First-principles data

[LAK on r²SCAN geometries] amorphous In-Ga-Zn oxide (In:Ga:Zn = 1:3:6), O atom (bonded to 1 In, 1 Ga and 1 Zn; 1.54 Å from the defect) at interstitial H (charge +1; as a hydroxyl; nearest metals Zn at 2.2 Å, Zn at 2.4 Å, Zn at 2.4 Å, Ga at 2.6 Å and Zn at 2.8 Å) (remark: such values missed their lab check; a learned potential made the glass; includes a lasting rearrangement of the glass): C_Q(¹⁷O) = -3.25 MHz